Calculated properties

Formula, Space group, Case, Functional, Remark, Result
MoAg, #65, -2.4% uniaxial strain along [100], DFT (LDA), -, density of states within about 0.2 eV of the Fermi energy 0.652 states/eV per atom; average vF 5.852 10⁵ m/s
SnPtSe4, #164, -, rVV10, -, density of states within about 0.2 eV of the Fermi energy 0.195 states/eV per atom
YTiFe4, #216, -, DFT (PBEsol), doubtful, density of states within about 0.2 eV of the Fermi energy 0.805 states/eV per atom; spin polarization near EF 15.35 %; maximum local spin moment 1.823 μB
BaAg2Ga, #166, +1.5% biaxial strain in the (0001) plane, PBE+D4, -, density of states within about 0.2 eV of the Fermi energy 0.591 states/eV per atom